Calculations on Tc at the Mg position (Tc<sub>Mg</sub>) in B1 MgO (charge +3, spin 1, about D4h symmetry, nucleus: Tc with 6 O at 1.93 to 2.01 Å, part of the defect and with the most spin) with HSE06 hybrid DFT (remark: not checked against measurements) yield a ⁹⁹Tc quadrupole coupling χ = eQV_zz/h of 34.8 MHz and an asymmetry parameter η of 0.00. With rev-vdW-DF2, we obtain for CH2CH2I adsorbed on Ru(0001) precovered with 2.5 acac per nm² (1.59 nm² cell, acac: acetylacetonate) (remark: an adsorbed state may be short-lived) a shortest C–Ru bond length between adsorbate and surface of 2.17 angstrom, a shortest I–Ru bond length between adsorbate and surface of 2.65 angstrom, a largest C-H bond length inside the adsorbate of 1.13 angstrom, a C–C bond length in the adsorbate of 1.49 angstrom and a d_C–I of the adsorbed species of 2.33 angstrom. With r²SCAN+rVV10, we obtain for the band of the scissor of SiH2 bonded to C and Ge (one mode per cell) at the reacting site after the step SiH3CH3(g) → SiH2CH3* + H* (at the two atoms of one dimer (bare Si and bare Ge)) on clean Si(001)-2×1 (2.4 nm² cell) (remark: not checked against measurements; the product may have lower forms) an integrated IR absorption intensity per cell, polarised along the surface normal of 3.4 km/mol. With r²SCAN on HSE06 geometries, we obtain for Rh at the Hf position (Rh<sub>Hf</sub>) in monoclinic HfO<sub>2</sub> (space group P2<sub>1</sub>/c) (charge +1, spin 1, about C1 symmetry, nucleus: O with 1 Rh at 2.03 Å and 3 Hf at 2.17 to 2.30 Å, 2.03 Å from the atom with the most spin) (remark: in a test radical the isotropic part was over 25% off the all-electron value) an isotropic ¹⁷O HFCC of -1.87 MHz and an anisotropic part b of the ¹⁷O hyperfine interaction (A∥ = a<sub>iso</sub> + 2b) of 2.52 MHz. Calculations on Mg at the Rh position (Mg<sub>Rh</sub>) in RhSi (space group Pnma) with PBEsol on r²SCAN geometries (remark: not checked against measurements) yield a Mg impurity formation energy, referenced to bulk Mg and bulk Rh of 2.11 eV. With r²SCAN on HSE06 geometries, we obtain for Ta at the Hf position paired with Y at the Zr position (Ta<sub>Hf</sub>–Y<sub>Zr</sub>) in ordered Hf<sub>0.5</sub>Zr<sub>0.5</sub>O<sub>2</sub> (space group Pc) (polar orthorhombic phase, Hf and Zr in alternate (001) planes, charge -1, spin 1/2, about C1 symmetry, nucleus: O with 1 Hf at 2.09 Å, 2 Zr at 2.17 to 2.21 Å and 1 Ta at 2.27 Å, 2.27 Å from the atom with the most spin) (remark: in a test radical the isotropic part was over 25% off the all-electron value) an isotropic ¹⁷O HFCC of -3.34 MHz and an anisotropic part b of the ¹⁷O hyperfine interaction (A∥ = a<sub>iso</sub> + 2b) of -3.54 MHz. With rev-vdW-DF2, we obtain for CHCHCC adsorbed on the Rh(100) surface (remark: this method missed its lab check) an E<sub>form</sub> using CH<sub>4</sub> gas and H<sub>2</sub> gas as references of 3.88 eV. Calculations on the band of the O-H stretch of hydrogen-bonded OH bonded to Si (the higher in wavenumber of 2 such; one mode per cell) at the reacting site after the step O-H* + SiMe3(OMe) → O-SiMe2(OMe)* + CH4 on (101)-oriented alpha-cristobalite SiO<sub>2</sub> with 4.9 Q3 Si-OH surface sites per nm² (1.6 nm² cell) with r²SCAN+rVV10 (remark: such values missed their lab check in r2SCAN+rVV10; the product may have lower forms) yield a band position (harmonic approximation) of 3559 cm⁻¹ and a harmonic vibrational frequency upon H-to-D isotopic substitution of 2595 cm⁻¹. With HSE06 hybrid DFT, we obtain for In on Mg's site in Mg3CdTe4 (space group P-43m) (an ordered alloy) (remark: a charge may not be stable; this method missed its lab check on levels) a ZPL for capture of a valence-band hole (initial charge state 0) of 2.26 eV, a lattice relaxation energy for hole capture by the 0 charge state of 0.47 eV, an average phonon energy ⟨ħω⟩ for hole trapping at a defect of charge 0 of 18 meV, a lower-bound Huang-Rhys factor for capture of a hole by the defect with charge 0 of 26.5, a classical activation energy for non-radiative capture of a hole by the defect with charge 0 of 1.72 eV and an emission maximum assuming radiative hole capture by a center of charge 0 of 1.79 eV. With HSE06 on r²SCAN geometries, we obtain for an O atom (bonded to 2 In and 2 Zn at 1.96 to 2.16 Å) in a-InZnO (In:Zn = 1:2) (defect-free, quenched sample 3) (remark: such values missed their lab check; a learned potential made the glass) a nuclear quadrupole coupling constant C_Q of ¹⁷O of 1.87 MHz. With HSE06 hybrid DFT, we obtain for Ta at the Sn position paired with the Sn vacancy (Ta<sub>Sn</sub>–V<sub>Sn</sub>) in rutile SnO<sub>2</sub> (space group P4<sub>2</sub>/mnm) (in its lowest form at each charge) (remark: not checked against measurements) a formation energy change ΔE<sub>form</sub> at the VBM for defect charge -3 and a -1.5% hydrostatic change in cell volume of 142 meV, a formation energy change ΔE<sub>form</sub> at the VBM for defect charge -3 and a +1.5% hydrostatic change in cell volume of -164 meV, a formation enthalpy change of the defect in charge state -3 with -2% equibiaxial strain in the (001) plane, Fermi energy at the valence-band edge of 335 meV, a formation enthalpy change of the defect in charge state -3 with +2% equibiaxial strain in the (001) plane, Fermi energy at the valence-band edge of -396 meV, a formation energy at -1% strain under [100] uniaxial stress relative to the unstrained crystal, charge state -3, energetically most favourable orientation, Fermi level at the valence band maximum of 43 meV and a formation energy at +1% strain under [100] uniaxial stress relative to the unstrained crystal, charge state -3, energetically most favourable orientation, Fermi level at the valence band maximum of -35 meV. With LAK on r²SCAN+rVV10 geometries, we obtain for γ-InSe in space group R3m with Zn on 2% of its In sites, N(Zn) = 3.4×10²⁰ cm⁻³ (bulk layered crystal, periodic array of neutral dopants, site beside 3 Se and 1 In (in its layer's lower half, along z), at the undoped r2SCAN+rVV10 lattice, site symmetry 3m, no spin-orbit coupling) (remark: the same calculation in HSE06 missed its lab check; another form is close in energy, and other methods may prefer it) a m<sub>opt</sub>,c of the pristine host under rigid-band hole doping to the same carrier concentration of 0.219 m_e and a rigid-band basal-plane (⊥ c) hole optical mass of the dopant-free host at the same carrier concentration of 1.44 m_e.